Simulation summary

pristine (101) facet of anatase TiO$_{2}$, surface Ti atom (bonded to 5 O, and to O of the adsorbate; 0.8 Å below the adsorbate-free surface's top heavy atom; one of 2 alike) beside intact adsorbed RuO4, 0.86 nm⁻² coverage by r²SCAN on r²SCAN+rVV10 geometries → ground-state q$_{Bader}$(Ti) 2.28 e, Ti Bader charge (core-hole state, incl. hole charge) 2.08 e